Calculated properties

An In atom (bonded to 6 O; 3.76 Å from the defect) (the higher in coupling of 2 such) at an O vacancy holding one H (charge +1; as H on metal; the missing O was bonded to 1 In and 3 Zn; nearest metals Zn at 1.9 Å, Zn at 2.3 Å, In at 2.6 Å, Zn at 2.9 Å and Ga at 3.2 Å) in amorphous InGaZnO4 generated with a cooling rate of 270 K/ps was studied in r2SCAN (remark: such values missed their lab check, which had only other elements; a learned potential made the glass; includes a lasting rearrangement of the glass), where its nuclear quadrupole interaction constant C_Q(¹¹⁵In) equals -99 MHz and its electric-field-gradient (EFG) asymmetry η equals 0.29.